First-principles data

Task: estimate the r²SCAN result for the (110) facet of CrB-type AlHf (film 9.3 angstroms in thickness).
Answer: calculated energy gap 0.00 eV

Task: estimate the HSEsol+SOC result for TiAl₂PbO₆ [C2/c].
Answer: calculated energy gap 4.48 eV

Q: What does HSE03 give for an atomically thin sheet of TaHfSe₂Te₂ [Cm] (2L)?
A: The calculated energy gap is 0.00 eV.

Q: What does BLYP give for CrRh4 [I4/m]?
A: The calculated energy gap is 0.00 eV.